Simulation summary

PBEsol on r²SCAN+rVV10 geometries predicts that a free-standing (100) film of 6 cation layers cut from polar orthorhombic (Pca21) ZrO2 (polar axis c, 1×2 cell, bare, doped with 1 Ge for Zr per 51 Å² cell, dopants in the second cation layer) (remark: the same calculation in r2SCAN+rVV10 missed its lab check; includes the doped film's leaving its phase; includes the doped film's leaving its phase with the dopants in the middle) has a segregation energy from the film's middle (negative if favorable) of -0.010 eV per Ge. LDA on r²SCAN+rVV10 geometries predicts that a slab model of the orthorhombic Pca21 Hf0.5Zr0.5O2 (001) surface (free-standing, 6 cation layers) (polar axis c, Hf and Zr in alternate planes, 1×2 cell, with 2 × (OH⁻ added on the positive face and H⁺ added on the negative face), doped with 1 Ge for Hf per 53 Å² cell, dopants in the outermost cation layer at the polarization's negative face) (remark: the same calculation in r2SCAN+rVV10 missed its lab check; includes a lasting rearrangement of the host) has a segregation energy from the film's middle (negative if favorable) of -1.188 eV per Ge.